Simulation summary

## ZrTi<sub>2</sub>Sb [Cmcm]
r2SCAN results
minimal coincident interface area (MCIA) with ZnO(0001) at 2% tolerance: 118 Å²
ε<sub>misfit</sub> on ZnO(0001) (best simple lattice match): 18.3 %